DFT results

Compound & Case & Theory & Remark & Highest single-atom indium recoil energy in the target [eV] & Highest single-atom gallium recoil energy in the target [eV] & Highest single-atom zinc recoil energy in the target [eV] \\
\hline
bare a-InGaZnO$_{4}$ surface & one impact of a neutral 35 eV Ar atom, perpendicular incidence, impact site 0.1 Å from the centre of the largest hollow among the top atoms, path missing O (1.8 Å below the top) by 1.13 Å and Zn (2.4 Å below the top) by 1.83 Å, slab temperature 0 K & r2SCAN molecular dynamics & one trajectory, not a mean; a learned potential made the glass & 6.13 & 0.98 & 3.29 \\